Calculated properties

- palladium cobalt silicide (PdCo2Si6) in P-3m1, trigonal: PET-OMat-S (machine-learned potential) (remark: without LO-TO splitting) highest zone-center phonon 367 cm-1